First-principles data

Compound  System  Method  Remark  BE(Ru 3d5/2) relative to the Fermi edge with single-line experimental calibration [eV]  ΔBE(Ru 3d5/2) vs. the substrate peak [eV]
bare Ru(0001)  Ru atom (bonded to 4 O, and to Ru of the surface) of intact adsorbed RuO4, coverage 0.99 per nm²  PBEsol ΔSCF on r²SCAN+rVV10 geometries  its lab check passed, but had no case like this; partly dissociated, with a bond stretched by over 18%; at best metastable, as a reacted form is lower; less sure for a transition metal in a compound  281.17  1.18